First-principles data

a-HfO2–SiO2–BaO–TiO2 (50 mol% HfO2, 24 mol% SiO2, 15 mol% BaO, 11 mol% TiO2) by r²SCAN+rVV10 (remark: a learned potential made the glass) -> mass density ρ_m 6.323 g/cm^3, modulus of elasticity in tension 92.8 GPa, mean coordination of the cations 5.77, average bond length 2.146 Å, formation energy per atom (E_form) -3.45 eV/atom
a-H34N12Si54 (2.168 g/cm3) by r²SCAN+rVV10 (remark: a learned potential made the glass) -> modulus of elasticity in tension 89.3 GPa, average bond length 2.146 Å, formation energy per atom (E_form) -0.0629 eV/atom, pressure P 3.4 GPa
a-La2O3–Al2O3–HfO2 (37.6 mol% La2O3, 22.4 mol% Al2O3, 40 mol% HfO2) by r²SCAN with HSE06's shift (remark: a learned potential made the glass) -> computed E_g (Tauc) 5.52 eV, RI at 633 nm 1.967
a-HfO2-BaO (molar ratio 93:7) by r²SCAN with HSE06's shift (remark: a learned potential made the glass) -> computed E_g (Tauc) 5.48 eV, RI at 633 nm 2.064
amorphous Si63H37 at 1.832 g/cm³ by r2SCAN (remark: a learned potential made the glass) -> static dielectric constant 8.51
a-Al2O3–SiO2 (35.1 mol% Al2O3, 64.9 mol% SiO2) by r2SCAN (remark: a learned potential made the glass) -> formation energy per atom (ΔE_f) -2.995 eV/atom
amorphous Si62Ti18B15Al5 oxide by r2SCAN (remark: a learned potential made the glass) -> static dielectric constant 5.17
amorphous Hf52Ti27Al11La10 oxide by r²SCAN with HSE06's shift (remark: a learned potential made the glass) -> computed E_g (Tauc) 4.47 eV, RI at 633 nm 2.089
a-Sb40Se50Te10 by r2SCAN (remark: a learned potential made the glass) -> static dielectric constant 33.9
a-S79Se16Ge5 by r²SCAN with HSE06's shift (remark: a learned potential made the glass; this method failed a lab check: Tauc gap, between like materials) -> computed E_g (Tauc) 2.24 eV
a-TiO2-ZrO2 (molar ratio 61:39) by r2SCAN (remark: a learned potential made the glass) -> static dielectric constant 28.9
a-HfO2–La2O3–SrO (70.2 mol% HfO2, 19 mol% La2O3, 10.7 mol% SrO) by r²SCAN+rVV10 (remark: a learned potential made the glass) -> mass density ρ_m 7.799 g/cm^3, modulus of elasticity in tension 109 GPa, mean coordination of the cations 6.55, average bond length 2.290 Å, formation energy per atom (E_form) -3.73 eV/atom
Fe71P16Ni13 metallic glass by r2SCAN (remark: a learned potential made the glass) -> mass density ρ_m 7.345 g/cm^3, average number of nearest neighbors per atom 12.3, average bond length 2.554 Å, formation energy per atom (E_form) -0.0861 eV/atom
a-S63Ge24Si13 by a learned potential -> ρ_mass 2.416 g/cm^3, number density 35.24 atoms/nm³, average number of nearest neighbors per atom 2.699
a-Nb2O5-GeO2-Ga2O3 (molar ratio 67.3:23:9.7) by r²SCAN+rVV10 (remark: a learned potential made the glass) -> mass density ρ_m 4.166 g/cm^3, modulus of elasticity in tension 57.2 GPa, mean coordination of the cations 5.29, average bond length 1.929 Å, formation energy per atom (E_form) -2.62 eV/atom
amorphous Si68H20N12 at 2.154 g/cm³ by r²SCAN with HSE06's shift (remark: a learned potential made the glass; this method failed a lab check: refractive index) -> RI at 633 nm 3.421
a-Si0.61Y0.39O1.31N0.33 by r2SCAN (remark: a learned potential made the glass) -> static dielectric constant 10.5
a-Te61Ge20Sb19 by a learned potential -> ρ_mass 5.736 g/cm^3, number density 29.91 atoms/nm³, average number of nearest neighbors per atom 3.018
amorphous Sb15Ge13Se72 by r²SCAN+rVV10 (remark: a learned potential made the glass) -> mass density ρ_m 4.577 g/cm^3, modulus of elasticity in tension 15.1 GPa, average number of nearest neighbors per atom 2.46, average bond length 2.475 Å, formation energy per atom (E_form) -0.124 eV/atom
a-Ge47Se37As16 by r²SCAN+rVV10 (remark: a learned potential made the glass) -> mass density ρ_m 4.817 g/cm^3, modulus of elasticity in tension 37.0 GPa, average number of nearest neighbors per atom 3.11, average bond length 2.461 Å, formation energy per atom (E_form) -0.0578 eV/atom
a-HfO2-Al2O3-ZrO2 (molar ratio 80.9:6.4:12.8) by r²SCAN with HSE06's shift (remark: a learned potential made the glass) -> computed E_g (Tauc) 5.40 eV, RI at 633 nm 2.085
amorphous Ti73Ta27 oxide by r²SCAN with HSE06's shift (remark: a learned potential made the glass) -> computed E_g (Tauc) 4.13 eV, RI at 633 nm 2.345
a-Nb2O5–TeO2 (27.4 mol% Nb2O5, 72.6 mol% TeO2) by r²SCAN with HSE06's shift (remark: a learned potential made the glass) -> computed E_g (Tauc) 3.59 eV, RI at 633 nm 2.179
a-Al2O3-La2O3-Y2O3 (molar ratio 49:36:15) by r2SCAN (remark: a learned potential made the glass) -> static dielectric constant 16.1
amorphous Si60Y40 oxide by r2SCAN (remark: a learned potential made the glass) -> static dielectric constant 9.67
a-Ta2O5–La2O3 (61 mol% Ta2O5, 39 mol% La2O3) by r2SCAN (remark: a learned potential made the glass) -> static dielectric constant 21.4
Ni46Fe38B16 metallic glass by r2SCAN (remark: a learned potential made the glass) -> mass density ρ_m 7.993 g/cm^3, average number of nearest neighbors per atom 12.2, average bond length 2.451 Å, formation energy per atom (E_form) -0.0139 eV/atom
amorphous Ta68Zr15Ba9Si8 oxide by r²SCAN+rVV10 (remark: a learned potential made the glass) -> mass density ρ_m 6.751 g/cm^3, modulus of elasticity in tension 81.6 GPa, mean coordination of the cations 5.88, average bond length 2.082 Å, formation energy per atom (E_form) -3.15 eV/atom
a-Al2O3–Ta2O5–HfO2–SiO2 (20.1 mol% Al2O3, 18.8 mol% Ta2O5, 34.7 mol% HfO2, 26.4 mol% SiO2) by r²SCAN with HSE06's shift (remark: a learned potential made the glass) -> computed E_g (Tauc) 5.16 eV, RI at 633 nm 1.862
a-Al2O3–SiO2–HfO2–ZrO2 (30.7 mol% Al2O3, 31.4 mol% SiO2, 27.5 mol% HfO2, 10.5 mol% ZrO2) by r2SCAN (remark: a learned potential made the glass) -> static dielectric constant 9.80
a-PbO–Bi2O3–SiO2 (59.2 mol% PbO, 18.3 mol% Bi2O3, 22.5 mol% SiO2) by r²SCAN+rVV10 (remark: a learned potential made the glass) -> mass density ρ_m 7.451 g/cm^3, modulus of elasticity in tension 34.8 GPa, mean coordination of the cations 4.40, average bond length 2.204 Å, formation energy per atom (E_form) -1.68 eV/atom
a-Si0.56Al0.44O0.91N0.58 by r²SCAN with HSE06's shift (remark: a learned potential made the glass) -> computed E_g (Tauc) 5.19 eV, RI at 633 nm 1.762